First-principles data

With HSE06 hybrid DFT, we obtain for YSc2AlN4 [R-3m] (under 9 GPa) (remark: without LO-TO splitting) a highest-frequency Γ mode without LO–TO splitting of 733 cm⁻¹.